Simulation summary

According to PW6B95-D3(BJ)//ωB97X-D3(BJ), the reactant complex of the gas-phase reaction HfCpCl3 + Si(OCH3)(OSiH3)3 → Hf(OSi(OSiH3)3)CpCl2 + CH3Cl (singlet; second reactant: a molecular model of a methoxy group; surface modeled: silica) (remark: not checked against measurements) has a H_rel (298 K, separated reactants as zero) of -82.1 kJ mol⁻¹.
According to r2SCAN+rVV10, the ligand transfer F* + HCOOH → HCOO* + HF, which hands HCOO to a top Al atom (originally bonded to 3 O and 3 F) on fluorinated α-Al2O3(0001), with 15.3 F per nm² (1.37 nm² cell) (remark: the ligand ends on another atom) has a ZPE correction to the reaction energy (separated reactants → separated products) of -0.08 eV.
At the ωB97M-V//ωB97X-D3(BJ) level, the dissociation of gaseous WO2(OH)⁻ into WO2 and OH⁻ (remark: not checked against measurements; spin-contaminated) shows a dissociation energy D_0 of 5.83 eV.
According to transition-state theory on rev-vdW-DF2//r2SCAN+rVV10, the reaction O-H* + Hf(NMe2)4 → O-Hf(NMe2)3* + HNMe2 (Hf(NMe2)4 = tetrakis(dimethylamido)hafnium) at a full inhibitor layer of aniline (bound by aniline + OH* → C6H6N* + H2O; 2.7 per nm²) on non-crystalline TiO2 with 4.1 surface OH groups per square nanometer (1.46 nm² slab cell, gas phase at 10 Pa) (remark: not checked against measurements; a surface atom is drawn up, over an unknown barrier; one patch of a glass that a learned potential made; with estimated vibrations) has a log10 of the back-reaction rate constant in s⁻¹ at 250 °C of 5.2, an E_a for desorption of the gaseous product (Arrhenius, 250 °C) of 1.22 eV and a log10(k_des/s⁻¹) of the gaseous product at 250 °C of 6.2.
At the ωB97M-V//ωB97X-D3(BJ) level, the gas-phase dissociative ionization e⁻ + GaH(NEtMe) → GaH + NEtMe⁺ (rearranged) + 2 e⁻ (remark: not checked against measurements) shows a thermochemical threshold at 0 K of 6.70 eV.
According to ωB97X-D3(BJ), gaseous BiF2⁻ (triplet, anion of: bismuth difluoride) (remark: a ground state's spin is unsure) has a harmonic normal-mode frequency no. 1 of 4 counted from the lowest of 68 1/cm, a harmonic normal-mode frequency no. 2 of 4 counted from the lowest of 70 1/cm, a harmonic normal-mode frequency no. 3 of 4 counted from the lowest of 329 1/cm and a harmonic normal-mode frequency no. 4 of 4 counted from the lowest of 390 1/cm.
At the r2SCAN+rVV10 level, Ca-doped monoclinic HfO2 (P21/c) with Ca on 9.38% of cation sites and charge-compensating vacancies on 4.69% of O sites (zero external stress, random alloy modelled by one Hf29Ca3O61 SQS) shows a mean Born charge of calcium of 2.50 e, a mean Born charge of hafnium of 5.03 e and a mean Born charge of oxygen of -2.52 e.
According to PBEsol on HSE06 geometries, the H–vacancy complex (H_i–Vac_Mg) in MgO (magnesium oxide) (charge +1, spin 1, about Cs symmetry, nucleus: O with 6 Mg at 2.08 to 2.14 Å, 5.11 Å from the atom with the most spin, mean of 2 alike) (remark: HSE06, which gave the structure, may spread the hole too far) has a ¹⁷O hyperfine coupling (A_xx + A_yy + A_zz)/3 of -0.55 MHz, an A_dip(¹⁷O) (A∥ = A_iso + 2A_dip) of -2.76 MHz, an oxygen-17 quadrupole coupling constant (QCC) of -0.60 MHz and a ∫(ρ↑ − ρ↓) dV over the atom's Voronoi cell of 0.040 electrons.
At the r2SCAN with HSE06 band edges level, the Zn interstitial (Zn_i) in YAG (YAG) (remark: a further charge may be stable; a lower state may be missing) shows a highest stable charge state of 2 e and a lowest value of q among the stable charge states of 0.00 e.
At the hybrid DFT (HSE06) level, a Si vacancy defect (VSi) in beta-silicon nitride (space group P6_3/m) (total magnetic moment 2 μB for q = 0 and 1 μB for q = -1) (remark: such values missed their lab check) shows a Franck–Condon energy E_FC in final charge state 0, from the ground-state geometry of initial charge state -1 of 0.79 eV, a S (q = 0, from the q = -1 geometry) of 9.9, a ħΩ (charge 0, 0/-1 configuration coordinate) of 70 meV, a Franck–Condon energy E_FC in final charge state -1, from the ground-state geometry of initial charge state 0 of 0.83 eV, a S (q = -1, from the q = 0 geometry) of 9.7 and a ħΩ (charge -1, 0/-1 configuration coordinate) of 76 meV.
According to DD-PBE0 on HSE06 geometries, the vacancy–B complex (VC–BSi) in 4H-silicon carbide (4H polytype, charge 0, spin 1/2, on the hexagonal site of C and the quasi-cubic site of Si, about Cs symmetry, nucleus: Si with 3 C at 1.88 to 1.93 Å, 3.11 Å from the atom with the most spin, mean of 2 alike) (remark: the isotropic part lacks core polarization) has an A_iso(²⁹Si) of -53.2 MHz and an anisotropic part b of the silicon-29 hyperfine interaction (where A∥ = a + 2b) of -8.88 MHz.
According to ωB97X-D3(BJ), gaseous AsO2H⁻ (doublet, anion of: hydridodioxoarsenic) has a Hirshfeld charge of the arsenic atom of 0.15 e, a q_Hirshfeld per O atom of -0.54 e, a Hirshfeld charge of the hydrogen atom of -0.07 e, a Hirshfeld spin population on the As atom of 0.44, a Hirshfeld spin density on each oxygen atom of 0.23 and a Hirshfeld spin population on the H atom of 0.11.